Task: estimate the r2SCAN+rVV10 result for the reaction SiH2(NEt2)2 → SiH2(NEt2)* + NEt2* (dissociative adsorption) on bare β-Si3N4(0001) (simulation box cross-sectional area: 1.50 nm2).
Answer: highest occupied level of the slab relative to the vacuum level before the reaction -6.21 eV and pre-reaction slab LUMO (vs. vacuum) -3.34 eV

Task: estimate the r2SCAN+rVV10 result for the reaction Ge-O-H* + ZrCl4 → Ge-O-ZrCl3* + HCl (next cycle's ligand exchange; following O-H* + GeCl4 → O-GeCl3* + HCl and then O-GeCl3* + H2O → O-GeCl2(OH)* + HCl and then O-GeCl2(OH)* + H2O → O-GeCl(OH)2* + HCl and then O-GeCl(OH)2* + H2O → O-Ge(OH)3* + HCl; the grafted Ge is bonded to one O of the surface) on α-cristobalite SiO2(101) with 4.9 single silanols per nm² (1.63 nm² cell).
Answer: highest occupied level of the slab relative to the vacuum level before the reaction -8.07 eV, pre-reaction slab LUMO (vs. vacuum) -1.61 eV and μz(TS) − μz(initial surface) per cell with z pointing out of the surface -0.44 e Å

Q: What does r2SCAN+rVV10 give for the reaction O-Ta(NtBu)(NEt2)2* + H2O → O-Ta(NtBu)(NEt2)(OH)* + HNEt2 (co-reactant's ligand exchange; following O-H* + Ta(NtBu)(NEt2)3 → O-Ta(NtBu)(NEt2)2* + HNEt2; the grafted Ta is bonded to one O and two OH of the surface) on hydroxylated α-Al₂O₃(0001) (15.3 bridging OH nm⁻²) (simulation box cross-sectional area: 1.37 nm2)?
A: The vacuum-aligned highest occupied eigenvalue of the slab in the final state without any gas-phase product is -4.88 eV, the post-reaction slab LUMO (vs. vacuum, any volatile product removed) is -0.78 eV and the change in slab dipole per cell along the outward normal from before to after the step, once any volatile product has left is 0.31 e Å.

Task: estimate the r2SCAN+rVV10 result for the etch step (*Si)2SiF2 + F2(g) → (*Si)SiF3 + *SiF (F2 breaking the Si-Si back bond; once the site has reacted with 1 F2) on Si0.5Ge0.5(100)-(2×1), with one F on each dimer atom (at the Si that starts bonded to F at 1.59, F at 1.59, Si at 2.33 and Si at 2.34 Å, whose 2.34 Å bond breaks, 1.22 nm² cell) (remark: its k-points omit Γ, so the gap may be too wide; one random arrangement of the alloy).
Answer: highest occupied level of the slab relative to the vacuum level before reaction -7.05 eV, E_LUMO (slab, before reaction, vs. vacuum) -5.56 eV, vacuum-aligned highest occupied level of the product slab, free of gaseous products -7.11 eV and E_LUMO of the reacted slab (E_vac = 0, any gas product removed) -5.46 eV